First-principles data

Formula & Space group & Functional & Result \\
\hline
Ce2CuScS5 & Cmc21 & r2SCAN & spontaneous magnetization 0.063 T \\
Mg5Rh2 & Ibam & r2SCAN & λ_dip (reflectance) 420 nm; reflectance at the dip minimum 52 % \\
Ti3Mn2Al & P4/mmm & r2SCAN & average interband ε₂ between 800 and 2500 nm 26 \\
CsMgMnCl6 & C2 & r2SCAN+U+rVV10 & magnetization M 0.44 μB/atom \\